Computed values

| Compound | Functional | Reactant Se-C distance to the leaving group [angstrom] | Total Mayer-Wiberg bond order to the leaving ligand | Compliance-based force constant of the bond that breaks [N/m] | Bader fragment charge of the leaving ligand before dissociation [e] | Electronic dissociation energy to unrelaxed fragments [kJ/mol] |
|---|---|---|---|---|---|---|
| gas-phase reaction Se(iPr)2 → Se(iPr) + iPr | PBE0-D3(BJ) | 1.965 | 0.96 | 232 | -0.05 | 298 |
| gas-phase reaction SeMe(nPr) → SeMe + nPr | PBE0-D3(BJ) | 1.953 | 0.99 | 246 | -0.06 | 309 |